Computed values

With HSE06, we obtain for the complex formed by N at the O position and an Al monovacancy in θ-alumina (charge 0, spin 1, on the Al site with 4 O at a mean 1.77 Å and the O site with 3 Al at a mean 1.83 Å, about Cs symmetry, nucleus: O with 4 Al at 1.79 to 2.02 Å, 3.2 Å from the atom with the most spin) a net p-electron spin within the atom's projector augmented-wave sphere of 0.009 electrons. With HSE06, we obtain for the complex formed by Sc at the Hf position and Y at the Hf position in monoclinic hafnium oxide in P2$_{1}$/c (charge -1, spin 1/2, about C1 symmetry, nucleus: O with 2 Hf at 2.03 to 2.12 Å and 1 Sc at 2.06 Å, 2.8 Å from the atom with the most spin) (remark: this charge is never the stable one) a net p-electron spin within the atom's projector augmented-wave sphere of 0.039 electrons.